Formula, Space group, Case, Method, Remark, Result
Mo2InRbO8, "P-3m1, #164", "nitrogen dopant on an oxygen site (1-fold site), 1 in 24", DFT-LDA, doubtful: it includes the strain energy of another functional's geometry, ΔE_sub 5.05 eV
Hf2Ag5Au3, Amm2, -, SOGGA, -, mean atomic volume 17.4 Å³/atom
PtTa5, "C2/m, #12", -, EAM (force field), -, bulk modulus 190 GPa
Y6Se2S3, C2/m, "La substituting for Y (next to 6 S), 1 in 18", r²SCAN, -, N(E) within ~0.4 eV of E_F 0.582 states/eV per atom
CuRh3, "I4/mmm, #139", -, r²SCAN, -, unit-cell edge length a 3.748 Å; c 15.13 Å; ρ_calc 11.63 g/cm³; mean nearest-neighbour distance 2.650 Å; minimum nearest-neighbour distance 2.650 Å
Si8C2Sn5Ge, "I-42m, #121", -, HSE, doubtful: it includes the strain energy of another functional's geometry, formation energy per atom 0.53 eV/atom
Ni3Ta (0001) surface, "R-3m, #166", 12.8 Å film, HISS, -, computed energy gap 0.00 eV
In8P6AsSb, "Pm, #6", "neutral antimony on the indium site (site 3 of 8), 32-atom cell", mBEEF, -, computed HOMO-LUMO gap 0.060 eV
BaSbAsO6 (11-20) surface, "P312, #149", 10.3 Å film, r2SCAN+rVV10, -, electron affinity (EA) 4.13 eV
AgPd4La2Si3, "P-4m2, #115", "copper dopant on a palladium site (site 2 of 3), 1 in 16", HSE, -, N(E) within ~0.4 eV of E_F 0.430 states/eV per atom
heazlewoodite-type Ni3Se2 (0001) surface, -, 14.2 Å film, HSE, -, computed energy gap 0.00 eV
SnGeTeS3, "P1, #1", -, PBEsol+D3, doubtful: it relaxed to a cell whose proportions differ from the given one's by over 8%, mixing energy relative to SnGeS4 and SnGeTe4 in the I-4 structure 17.93 meV per atom